At the LDA level, Ba3SrMg2P4 in Cm (remark: doubtful: it includes the strain energy of another functional's geometry) shows an energy of mixing from Ba2MgP2 and Sr2MgP2 in the Cmc21 structure of -6.434 meV/atom.

At the vdW-DF3-opt2 level, BaSrMgP2 in Cm shows an energy of mixing from Ba2MgP2 and Sr2MgP2 in the Cmc21 structure of 9.779 meV/atom.